DFT results

C11H10BrNO2 (P2_1) | r2SCAN+rVV10 shifted to the HSE06 gap | onset of direct absorption at 1 per μm 4.00 eV | calculated onset above band gap 0.09 eV | onset of direct absorption at 10 per μm 4.22 eV | direct absorption at 589 nm 0.00 per μm | efficiency of an ideal solar cell 0.5 μm thick by direct absorption 0.0 %
CoLa2O6Sn (C2/m) | r2SCAN+U shifted to the HSE06 gap | onset of direct absorption at 1 per μm 4.81 eV | calculated onset above band gap 0.60 eV | onset of direct absorption at 10 per μm 5.36 eV | direct absorption at 589 nm 0.00 per μm | efficiency of an ideal solar cell 0.5 μm thick by direct absorption 0.0 %
FeAsO4 (P3121) | r2SCAN+U shifted to the HSE06 gap | onset of direct absorption at 1 per μm 4.49 eV | calculated onset above band gap 0.04 eV | onset of direct absorption at 10 per μm 4.74 eV | direct absorption at 589 nm 0.00 per μm | efficiency of an ideal solar cell 0.5 μm thick by direct absorption 0.0 %
colquiriite-type LiSAF | r2SCAN shifted to the HSE06 gap | onset of direct absorption at 1 per μm 10.00 eV | calculated onset above band gap 0.25 eV | onset of direct absorption at 10 per μm 10.45 eV | direct absorption at 589 nm 0.00 per μm | efficiency of an ideal solar cell 0.5 μm thick by direct absorption 0.0 %
Ca2FeNb2O8 (C2/c) | r2SCAN+U shifted to the HSE06 gap | onset of direct absorption at 1 per μm 2.93 eV | calculated onset above band gap 0.09 eV | onset of direct absorption at 10 per μm 4.76 eV | direct absorption at 589 nm 0.00 per μm | efficiency of an ideal solar cell 0.5 μm thick by direct absorption 4.6 %
Br8Co2CsPu (R-3) | r2SCAN+U+rVV10 shifted to the HSE06 gap | onset of direct absorption at 1 per μm 3.77 eV | calculated onset above band gap 0.71 eV | onset of direct absorption at 10 per μm 4.99 eV | direct absorption at 589 nm 0.00 per μm | efficiency of an ideal solar cell 0.5 μm thick by direct absorption 0.3 %
Al2O6Se (Pnnm) | r2SCAN shifted to the HSE06 gap | onset of direct absorption at 1 per μm 5.36 eV | calculated onset above band gap 0.54 eV | onset of direct absorption at 10 per μm 5.78 eV | direct absorption at 589 nm 0.00 per μm | efficiency of an ideal solar cell 0.5 μm thick by direct absorption 0.0 %
CoF6LiSr (P2_1/c) | r2SCAN+U shifted to the HSE06 gap | onset of direct absorption at 1 per μm 4.34 eV | calculated onset above band gap 0.02 eV | onset of direct absorption at 10 per μm 5.19 eV | direct absorption at 589 nm 0.00 per μm | efficiency of an ideal solar cell 0.5 μm thick by direct absorption 0.0 %
F6LiNaNp (P-31c) | r2SCAN shifted to the HSE06 gap | onset of direct absorption at 1 per μm 4.36 eV | calculated onset above band gap 0.16 eV | onset of direct absorption at 10 per μm 7.96 eV | direct absorption at 589 nm 0.00 per μm | efficiency of an ideal solar cell 0.5 μm thick by direct absorption 0.0 %
Cd2LuO6Sb (R3) | r2SCAN shifted to the HSE06 gap | onset of direct absorption at 1 per μm 3.84 eV | calculated onset above band gap 0.42 eV | onset of direct absorption at 10 per μm 4.66 eV | direct absorption at 589 nm 0.00 per μm | efficiency of an ideal solar cell 0.5 μm thick by direct absorption 0.4 %
HLi2O9P3 (P1) | r2SCAN shifted to the HSE06 gap | onset of direct absorption at 1 per μm 8.58 eV | calculated onset above band gap 0.74 eV | onset of direct absorption at 10 per μm 9.31 eV | direct absorption at 589 nm 0.00 per μm | efficiency of an ideal solar cell 0.5 μm thick by direct absorption 0.0 %
BiO6PrRa2 (R-3) | r2SCAN shifted to the HSE06 gap (remark: 4f levels left out) | onset of direct absorption at 1 per μm 4.12 eV | calculated onset above band gap 0.51 eV | onset of direct absorption at 10 per μm 4.36 eV | direct absorption at 589 nm 0.00 per μm | efficiency of an ideal solar cell 0.5 μm thick by direct absorption 0.1 %
C8H21NO3Se (P-1) | r2SCAN+rVV10 shifted to the HSE06 gap | onset of direct absorption at 1 per μm 6.09 eV | calculated onset above band gap 0.01 eV | onset of direct absorption at 10 per μm 6.10 eV | direct absorption at 589 nm 0.00 per μm | efficiency of an ideal solar cell 0.5 μm thick by direct absorption 0.0 %
HgCd2Cl6 (C2/m) | r2SCAN+rVV10 shifted to the HSE06 gap | onset of direct absorption at 1 per μm 4.25 eV | calculated onset above band gap 0.45 eV | onset of direct absorption at 10 per μm 4.70 eV | direct absorption at 589 nm 0.00 per μm | efficiency of an ideal solar cell 0.5 μm thick by direct absorption 0.0 %
C14H8N2 (C2/c) | r2SCAN+rVV10 shifted to the HSE06 gap | onset of direct absorption at 1 per μm 3.87 eV | calculated onset above band gap 0.21 eV | onset of direct absorption at 10 per μm 3.91 eV | direct absorption at 589 nm 0.00 per μm | efficiency of an ideal solar cell 0.5 μm thick by direct absorption 0.1 %
MgO5SiV (Cc) | r2SCAN+U shifted to the HSE06 gap | onset of direct absorption at 1 per μm 3.23 eV | calculated onset above band gap 0.30 eV | onset of direct absorption at 10 per μm 5.07 eV | direct absorption at 589 nm 0.00 per μm | efficiency of an ideal solar cell 0.5 μm thick by direct absorption 2.7 %
Br6HfSr (C2/m) | r2SCAN+rVV10 shifted to the HSE06 gap | onset of direct absorption at 1 per μm 4.34 eV | calculated onset above band gap 0.22 eV | onset of direct absorption at 10 per μm 4.55 eV | direct absorption at 589 nm 0.00 per μm | efficiency of an ideal solar cell 0.5 μm thick by direct absorption 0.0 %
BaIn2HfF8 (P2/m) | r2SCAN shifted to the HSE06 gap | onset of direct absorption at 1 per μm 3.81 eV | calculated onset above band gap 0.77 eV | onset of direct absorption at 10 per μm 3.99 eV | direct absorption at 589 nm 0.00 per μm | efficiency of an ideal solar cell 0.5 μm thick by direct absorption 0.5 %
C16H12I2 (R-3m) | r2SCAN+rVV10 shifted to the HSE06 gap | onset of direct absorption at 1 per μm 4.59 eV | calculated onset above band gap 0.43 eV | onset of direct absorption at 10 per μm 4.69 eV | direct absorption at 589 nm 0.00 per μm | efficiency of an ideal solar cell 0.5 μm thick by direct absorption 0.0 %
IrTlPbH6 (P3m1) | r2SCAN shifted to the HSE06 gap | onset of direct absorption at 1 per μm 2.88 eV | calculated onset above band gap 0.04 eV | onset of direct absorption at 10 per μm 2.98 eV | direct absorption at 589 nm 0.00 per μm | efficiency of an ideal solar cell 0.5 μm thick by direct absorption 5.9 %
O3-NaO2Sc (R-3m) | r2SCAN shifted to the HSE06 gap | onset of direct absorption at 1 per μm 6.54 eV | calculated onset above band gap 0.71 eV | onset of direct absorption at 10 per μm 6.56 eV | direct absorption at 589 nm 0.00 per μm | efficiency of an ideal solar cell 0.5 μm thick by direct absorption 0.0 %
copper(II) fluorosulfate (CuS2O6F2) (P-1) | r2SCAN+rVV10 shifted to the HSE06 gap | onset of direct absorption at 1 per μm 4.18 eV | calculated onset above band gap 0.02 eV | onset of direct absorption at 10 per μm 5.04 eV | direct absorption at 589 nm 0.00 per μm | efficiency of an ideal solar cell 0.5 μm thick by direct absorption 0.0 %
C32H32N2O3 (C2) | r2SCAN+rVV10 shifted to the HSE06 gap | onset of direct absorption at 1 per μm 4.36 eV | calculated onset above band gap 0.00 eV | onset of direct absorption at 10 per μm 4.44 eV | direct absorption at 589 nm 0.00 per μm | efficiency of an ideal solar cell 0.5 μm thick by direct absorption 0.0 %
Na3YCr2S6 (C2/m) | r2SCAN shifted to the HSE06 gap | onset of direct absorption at 1 per μm 2.83 eV | calculated onset above band gap 0.20 eV | onset of direct absorption at 10 per μm 2.88 eV | direct absorption at 589 nm 0.00 per μm | efficiency of an ideal solar cell 0.5 μm thick by direct absorption 6.0 %